Simulation summary

Compound & Symmetry & System & Method & Remark & Result \\
\hline
BaPtCu & P$\bar{6}$m2, No. 187 & Pt-site Ga (GaPt), 1-in-8 replacement & OFR2 & doubtful: it includes the strain energy of another functional's geometry & substitution energy 0.64 eV \\
MoNi$_{9}$Ga$_{2}$ & P4/mmm, No. 123 & neutral Mo-on-Ga antisite defect (MoGa), pure-element reservoirs, 48-atom supercell & r²SCAN & - & formation energy 1.54 eV \\
Ti$_{3}$TaSn$_{2}$(10$\bar{1}$0) slab & P$\bar{3}$m1, No. 164 & 16.1-Å-thick slab & EV93 & - & work function 3.73 eV \\
Ag5Cu2 & I4/mmm & - & EAM (force field) & - & lowest optical phonon at the zone centre (negative if imaginary) 54.15 cm⁻¹ \\
TaRh$_{3}$(0001) slab & P6$_{3}$/mmc, No. 194 & 6.6-Å-thick slab & HSE & - & work function 4.93 eV \\
ScInF4 & C2/c & Hg substituting for In, 1 in 6 & r²SCAN & - & lattice constant a 13.59 Å; lattice constant b 5.226 Å; lattice constant c 5.705 Å; mean distance from the doped site to its 4 nearest neighbours 2.874 Å; change in volume per atom 0.470 % \\
Hf2Nb2CN2 & Imm2 & (100) surface, 6.6 Å film & r²SCAN & - & work function 2.97 eV \\
Ir$_{4}$Cu$_{3}$Pd & C222, No. 21 & - & r²SCAN & - & transverse speed of sound in a polycrystal 2.478 km/s; elastic Debye temperature 348.8 K \\
Sc4SnBiN2 & P-6m2 & (11-20) surface, 6.6 Å film & r²SCAN+D3(BJ) & - & surface energy 1.50 J/m² \\
MoPt & P4/mmm & (101) surface, 4.5 Å film & PBEsol+DMFT & - & computed band gap 0.00 eV \\
MnNiP & P4/nmm, No. 129 & - & PET-OMat-S (machine-learned potential) & - & elastic constant C44 75.69 GPa; Poisson's ratio (Hill average) 0.291; longitudinal speed of sound in a polycrystal 6.471 km/s; transverse speed of sound in a polycrystal 3.515 km/s; elastic Debye temperature 518.4 K \\
Y$_{2}$CS(11$\bar{2}$0) slab & P6$_{3}$/mmc, No. 194 & 3.7-Å-thick slab & r²SCAN+rVV10 & doubtful: it includes the strain energy of another functional's geometry & surface energy 1.37 J/m² \\